Relaxed structures from a DFT study of these cases:
- tris(cyclopentadienyl)lanthanum adsorbed on a full inhibitor layer of (dimethylamino)trimethylsilane (bound by SiMe3(NMe2) → SiC5H14N* + ½ H2; 2.0 per nm²) on bare W(110)
- the reaction LaCp3 → LaCp3* (between the inhibitors; LaCp3 = tris(cyclopentadienyl)lanthanum) at a full inhibitor layer of (dimethylamino)trimethylsilane (bound by SiMe3(NMe2) → SiC5H14N* + ½ H2; 2.0 per nm²) on bare W(110)
- the reaction LaCp3 → C15H14La* + H* (by C-H scission; LaCp3 = tris(cyclopentadienyl)lanthanum) at a full inhibitor layer of (dimethylamino)trimethylsilane (bound by SiMe3(NMe2) → SiC5H14N* + ½ H2; 2.0 per nm²) on bare W(110)
- tris(cyclopentadienyl)lanthanum adsorbed on a full inhibitor layer of (dimethylamino)trimethylsilane (bound by SiMe3(NMe2) → SiC5H14N* + ½ H2; 2.0 per nm²), less one molecule per cell, on bare W(110)
- the reaction LaCp3 → C15H14La* + H* (by C-H scission; LaCp3 = tris(cyclopentadienyl)lanthanum) at a full inhibitor layer of (dimethylamino)trimethylsilane (bound by SiMe3(NMe2) → SiC5H14N* + ½ H2; 2.0 per nm²), less one molecule per cell, on bare W(110)

They can include metastable forms and reference structures, such as a clean host or a free molecule. Learned potentials proposed many of the starting structures, and made any amorphous part.

A slab (C25H43LaN2Si2W84), relaxed in r2SCAN+rVV10 with the first 42 atoms held:
157
Lattice="12.9382 0 0 -5.9863 11.47 0 0 0 27.5" pbc="T T F"
W 3.862 0.273 6
W 11.586 0.819 6
W 6.373 1.365 6
W 1.159 1.912 6
W 8.883 2.458 6
W 3.669 3.004 6
W -1.545 3.55 6
W 6.179 4.096 6
W 0.965 4.643 6
W 8.69 5.189 6
W 3.476 5.735 6
W -1.738 6.281 6
W 5.986 6.827 6
W 0.772 7.374 6
W 8.497 7.92 6
W 3.283 8.466 6
W -1.931 9.012 6
W 5.793 9.558 6
W 0.579 10.104 6
W -4.635 10.651 6
W 3.09 11.197 6
W 0 0 8.235
W 7.724 0.546 8.235
W 2.51 1.092 8.235
W 10.235 1.639 8.235
W 5.021 2.185 8.235
W -0.193 2.731 8.235
W 7.531 3.277 8.235
W 2.317 3.823 8.235
W 10.042 4.37 8.235
W 4.828 4.916 8.235
W -0.386 5.462 8.235
W 7.338 6.008 8.235
W 2.124 6.554 8.235
W -3.09 7.101 8.235
W 4.635 7.647 8.235
W -0.579 8.193 8.235
W 7.145 8.739 8.235
W 1.931 9.285 8.235
W -3.283 9.832 8.235
W 4.441 10.378 8.235
W -0.772 10.924 8.235
W 3.874 0.266 10.459
W 11.59 0.826 10.485
W 6.366 1.378 10.458
W 1.157 1.896 10.474
W 8.885 2.46 10.485
W 3.662 2.989 10.475
W -1.548 3.551 10.453
W 6.185 4.115 10.476
W 0.952 4.625 10.478
W 8.682 5.183 10.489
W 3.475 5.733 10.458
W -1.745 6.263 10.473
W 5.978 6.831 10.474
W 0.778 7.384 10.481
W 8.485 7.901 10.467
W 3.279 8.469 10.484
W -1.936 9.014 10.468
W 5.807 9.564 10.457
W 0.582 10.105 10.49
W -4.622 10.659 10.469
W 3.074 11.18 10.465
W 10.24 1.645 12.585
W 5.079 2.184 12.599
W 2.337 3.864 12.623
W 4.81 4.908 12.613
W -0.416 5.461 12.614
W 2.107 6.535 12.624
W -3.104 7.081 12.613
W 4.589 7.656 12.608
W -0.594 8.191 12.627
W 7.135 8.753 12.601
W -3.27 9.794 12.588
W 4.418 10.356 12.622
W -0.754 10.912 12.618
W 7.753 0.5 12.651
W 2.553 1.077 12.738
W 7.556 3.26 12.67
W 9.989 4.381 12.722
W -5.965 11.453 12.735
W -0.224 2.734 12.758
W 7.309 6.052 12.755
W 1.875 9.217 12.826
C 9.357 0.287 14.297
H 4.134 10.897 14.524
C 1.645 2.672 14.553
C 1.265 0.359 14.746
H 7.92 3.306 14.727
C 8.957 3.784 14.654
C -0.064 1.06 14.791
H 9.887 1.141 14.788
C 2.353 1.374 14.838
H 2.154 3.613 14.837
C 0.171 2.543 14.856
H 9.559 3.034 15.186
H 5.128 5.868 15.195
N 7.229 6.106 15.16
H -2.689 7.224 15.232
N 1.916 9.329 15.203
H -4.589 10.849 15.185
H 12.03 0.619 15.316
H 6.256 7.969 15.345
H 8.026 8.069 15.319
H 5.654 0.224 15.363
H 6.035 4.364 15.416
H -0.208 9.359 15.381
H 3.244 1.27 15.462
H 2.867 7.466 15.475
H 3.972 8.842 15.466
H -0.358 3.201 15.558
H 0.542 7.771 15.567
Si 2.126 11.101 15.574
C 6.015 5.424 15.671
C 7.179 7.489 15.692
Si 8.716 5.254 15.762
C 2.994 8.501 15.808
C 0.649 8.833 15.804
C 6.488 0.456 16.027
H 6.628 1.541 15.98
C -2.826 6.472 16.017
H -1.881 5.922 16.072
H 3.856 3.8 16.396
H 1.527 5.122 16.527
H 5.921 5.542 16.758
H 7.185 7.493 16.791
H 2.946 8.537 16.902
H 0.663 8.958 16.896
H 6.579 10.177 16.873
H -2.977 6.997 16.968
H 6.23 0.182 17.058
H 4.107 10.836 17.108
La 1.238 1.75 17.208
C 3.174 3.801 17.238
C 3.094 11.234 17.189
C 1.945 4.493 17.305
H -3.73 9.927 17.348
H 9.157 0.827 17.445
H 7.619 3.809 17.514
C 8.361 4.61 17.5
C 7.121 10.627 17.695
H 9.292 4.202 17.908
C -4.432 10.499 17.942
H 2.6 10.736 18.028
H 8.029 5.393 18.187
C 3.353 3.106 18.457
C 1.365 4.225 18.567
H 4.208 2.497 18.721
C 6.571 11.441 18.712
H 11.515 0.236 18.819
H 0.432 4.632 18.935
C -4.127 11.229 19.115
C 2.239 3.376 19.281
C 0.664 0.339 19.59
H -3.153 11.315 19.574
H 2.089 3.007 20.285
H 0.559 0.942 20.479

A slab (C25H43LaN2Si2W84), relaxed in r2SCAN+rVV10 with the first 42 atoms held:
157
Lattice="12.9382 0 0 -5.9863 11.47 0 0 0 27.5" pbc="T T F"
W 3.862 0.273 6
W 11.586 0.819 6
W 6.373 1.365 6
W 1.159 1.912 6
W 8.883 2.458 6
W 3.669 3.004 6
W -1.545 3.55 6
W 6.179 4.096 6
W 0.965 4.643 6
W 8.69 5.189 6
W 3.476 5.735 6
W -1.738 6.281 6
W 5.986 6.827 6
W 0.772 7.374 6
W 8.497 7.92 6
W 3.283 8.466 6
W -1.931 9.012 6
W 5.793 9.558 6
W 0.579 10.104 6
W -4.635 10.651 6
W 3.09 11.197 6
W 0 0 8.235
W 7.724 0.546 8.235
W 2.51 1.092 8.235
W 10.235 1.639 8.235
W 5.021 2.185 8.235
W -0.193 2.731 8.235
W 7.531 3.277 8.235
W 2.317 3.823 8.235
W 10.042 4.37 8.235
W 4.828 4.916 8.235
W -0.386 5.462 8.235
W 7.338 6.008 8.235
W 2.124 6.554 8.235
W -3.09 7.101 8.235
W 4.635 7.647 8.235
W -0.579 8.193 8.235
W 7.145 8.739 8.235
W 1.931 9.285 8.235
W -3.283 9.832 8.235
W 4.441 10.378 8.235
W -0.772 10.924 8.235
W 3.874 0.266 10.459
W 11.59 0.827 10.486
W 6.366 1.378 10.458
W 1.157 1.895 10.474
W 8.885 2.459 10.485
W 3.661 2.989 10.476
W -1.548 3.551 10.453
W 6.185 4.115 10.476
W 0.952 4.625 10.478
W 8.682 5.183 10.489
W 3.475 5.733 10.458
W -1.745 6.264 10.473
W 5.978 6.831 10.475
W 0.778 7.384 10.481
W 8.486 7.901 10.468
W 3.279 8.469 10.484
W -1.936 9.015 10.468
W 5.807 9.563 10.457
W 0.582 10.105 10.49
W -4.622 10.659 10.469
W 3.074 11.18 10.465
W 10.238 1.644 12.584
W 5.078 2.184 12.6
W 2.334 3.865 12.623
W 4.81 4.908 12.613
W -0.417 5.463 12.614
W 2.107 6.535 12.623
W -3.104 7.081 12.613
W 4.59 7.655 12.608
W -0.594 8.192 12.627
W 7.136 8.753 12.601
W -3.271 9.794 12.588
W 4.419 10.356 12.621
W -0.755 10.912 12.618
W 7.753 0.5 12.651
W 2.552 1.076 12.74
W 7.555 3.259 12.669
W 9.99 4.381 12.721
W -5.965 11.451 12.735
W -0.222 2.735 12.76
W 7.31 6.052 12.757
W 1.875 9.217 12.825
C 9.358 0.285 14.297
H 4.135 10.895 14.523
C 1.621 2.685 14.554
H 7.92 3.305 14.724
C 8.959 3.779 14.652
C 1.256 0.37 14.75
C -0.077 1.062 14.788
H 9.887 1.139 14.789
C 2.337 1.392 14.839
H 2.123 3.628 14.841
C 0.149 2.546 14.858
H 9.56 3.028 15.183
H 5.132 5.874 15.205
N 7.233 6.103 15.163
H -2.671 7.21 15.227
N 1.917 9.328 15.202
H -4.594 10.86 15.19
H 12.018 0.616 15.311
H 6.268 7.971 15.346
H 8.038 8.063 15.324
H 5.66 0.229 15.367
H 6.031 4.364 15.419
H -0.206 9.366 15.387
H 3.225 1.296 15.471
H 2.865 7.463 15.47
H 3.973 8.837 15.463
H -0.389 3.202 15.554
H 0.537 7.773 15.556
Si 2.131 11.098 15.577
C 6.018 5.425 15.677
C 7.188 7.486 15.695
Si 8.722 5.249 15.76
C 2.994 8.497 15.805
C 0.649 8.832 15.802
C 6.495 0.457 16.031
H 6.639 1.541 15.986
C -2.819 6.464 16.017
H -1.877 5.908 16.083
H 3.745 3.944 16.476
H 1.346 5.14 16.48
H 5.93 5.542 16.765
H 7.191 7.489 16.794
H 2.947 8.531 16.9
H 0.668 8.946 16.896
H 6.596 10.168 16.879
H -2.973 6.995 16.963
H 6.236 0.183 17.061
H 4.116 10.829 17.104
La 1.202 1.768 17.212
C 3.104 11.229 17.189
C 3.026 3.92 17.285
C 1.762 4.548 17.287
H -3.702 9.964 17.325
H 9.171 0.822 17.446
H 7.643 3.789 17.51
C 8.374 4.601 17.498
C 7.139 10.624 17.697
H 9.31 4.204 17.906
C -4.409 10.52 17.929
H 2.612 10.731 18.029
H 8.033 5.378 18.187
C 3.186 3.255 18.524
C 1.14 4.27 18.527
C 6.586 11.423 18.723
H 11.526 0.199 18.842
H 4.059 2.697 18.837
H 0.173 4.635 18.847
C -4.105 11.25 19.102
C 2.025 3.48 19.295
C 0.681 0.335 19.592
H -3.128 11.35 19.553
H 1.851 3.122 20.298
H 0.574 0.931 20.487

A slab (C25H43LaN2Si2W84), relaxed in r2SCAN+rVV10 with the first 42 atoms held:
157
Lattice="12.9382 0 0 -5.9863 11.47 0 0 0 27.5" pbc="T T F"
W 3.862 0.273 6
W 11.586 0.819 6
W 6.373 1.365 6
W 1.159 1.912 6
W 8.883 2.458 6
W 3.669 3.004 6
W -1.545 3.55 6
W 6.179 4.096 6
W 0.965 4.643 6
W 8.69 5.189 6
W 3.476 5.735 6
W -1.738 6.281 6
W 5.986 6.827 6
W 0.772 7.374 6
W 8.497 7.92 6
W 3.283 8.466 6
W -1.931 9.012 6
W 5.793 9.558 6
W 0.579 10.104 6
W -4.635 10.651 6
W 3.09 11.197 6
W 0 0 8.235
W 7.724 0.546 8.235
W 2.51 1.092 8.235
W 10.235 1.639 8.235
W 5.021 2.185 8.235
W -0.193 2.731 8.235
W 7.531 3.277 8.235
W 2.317 3.823 8.235
W 10.042 4.37 8.235
W 4.828 4.916 8.235
W -0.386 5.462 8.235
W 7.338 6.008 8.235
W 2.124 6.554 8.235
W -3.09 7.101 8.235
W 4.635 7.647 8.235
W -0.579 8.193 8.235
W 7.145 8.739 8.235
W 1.931 9.285 8.235
W -3.283 9.832 8.235
W 4.441 10.378 8.235
W -0.772 10.924 8.235
W 5.796 9.551 10.443
W 3.867 0.266 10.467
W 11.588 0.831 10.475
W 6.37 1.364 10.462
W 1.173 1.925 10.483
W 8.884 2.46 10.482
W 3.674 3 10.455
W -1.534 3.561 10.49
W 6.183 4.116 10.473
W 0.955 4.632 10.465
W 8.683 5.181 10.493
W 3.464 5.723 10.475
W -1.756 6.26 10.453
W 5.982 6.831 10.471
W 0.763 7.367 10.493
W 8.484 7.907 10.467
W 3.282 8.48 10.476
W -1.926 9.015 10.469
W 0.596 10.105 10.488
W -4.625 10.652 10.456
W 3.075 11.187 10.479
W 0.007 0.013 12.607
W 2.521 1.074 12.637
W 10.278 1.641 12.618
W 5.079 2.207 12.564
W 4.834 4.921 12.607
W 2.158 6.581 12.615
W -3.106 7.096 12.599
W 4.599 7.67 12.602
W -0.614 8.142 12.596
W 7.132 8.79 12.621
W -3.284 9.786 12.649
W 4.429 10.357 12.639
W 7.768 0.52 12.663
W -0.194 2.706 12.745
W 7.556 3.251 12.652
W 9.963 4.397 12.718
W 7.305 6.076 12.743
W -0.794 10.949 12.694
W 2.326 3.805 12.758
W -0.422 5.451 12.768
W 1.903 9.232 12.823
H 0.134 9.504 13.677
C 9.38 0.316 14.348
C -2.265 10.88 14.427
H 3.464 1.715 14.494
C 1.488 5.409 14.529
C 8.906 3.736 14.641
H 4.171 10.946 14.552
H 9.978 1.188 14.739
H 7.914 3.158 14.672
C 0.955 3.185 14.787
C -0.306 3.961 14.802
C 0.033 5.395 14.844
H 2.057 6.323 14.791
C 2.11 4.1 14.858
C 3.413 0.72 15.003
H 4.999 5.756 15.016
H 5.863 0.574 15.156
H 9.542 3.004 15.163
N 7.094 5.998 15.172
H 1.014 2.235 15.302
H -1.184 3.587 15.315
H 5.897 4.239 15.279
H -2.627 6.826 15.339
N 2.071 9.431 15.326
H 6.127 7.859 15.375
H 4.166 9.109 15.436
H 3.198 7.654 15.537
H 7.901 7.914 15.478
H -2.074 8.944 15.509
La -4.929 10.857 15.494
H 2.871 3.996 15.627
C 5.848 5.294 15.555
H -0.39 6.048 15.597
C -2.241 10.01 15.576
H 0.736 7.841 15.723
Si 2.21 11.206 15.7
Si 8.538 5.11 15.822
C 7.01 7.345 15.77
H 0.005 9.448 15.774
C 3.245 8.699 15.851
C 6.589 0.631 15.957
C 0.892 8.877 16.026
H 6.843 1.689 16.08
C -3.023 6.301 16.214
C 3.346 0.629 16.402
H 11.152 0.778 16.508
H 5.653 5.385 16.632
H -2.204 5.715 16.642
C -2.438 10.739 16.755
H 6.135 0.289 16.89
H 6.939 7.294 16.867
H 3.272 8.74 16.947
H -3.329 7.029 16.97
C 11.934 0.317 17.092
H 3.218 1.455 17.087
H 1.036 8.908 17.115
H 5.377 9.629 17.136
H 7.296 3.616 17.435
C 6.061 10.415 17.415
C 8.064 4.389 17.498
C 2.836 11.35 17.469
H 0.286 2.054 17.609
H 8.92 0.941 17.722
C 0.095 0.99 17.666
H 3.764 10.866 17.744
H -2.412 10.34 17.759
H 8.954 3.93 17.939
H 2.041 10.954 18.109
H 7.718 5.151 18.202
C 7.233 10.247 18.188
C 0.879 0.041 18.351
H 7.589 9.316 18.607
H 1.781 0.247 18.907
